DFT results

α-cristobalite SiO2(101) with 4.9 single silanols per nm², reaction O-InMe2* + H → O-InMe* + CH4 (ligand's removal by a hydrogen atom; following O-H* + InMe3 → O-InMe2* + CH4; the grafted In is bonded to one O and one OH of the surface), 1.63 nm² cell
functional: RPBE//r2SCAN+rVV10
remark: not checked against measurements; an electron probably moves, or a bond changes, on adsorption; the surface has already gained unpaired spins
energy change on reactant adsorption (adsorbed minus separated): -0.39 eV